{"compound": "1T-ZrTe2", "space_group": "P-3m1, No. 164", "system": "Zr-site Pd, substitution level 1/9", "method": "rev-vdW-DF2", "average DOS within approximately ±0.4 eV of the Fermi level [states/eV per atom]": 0.368}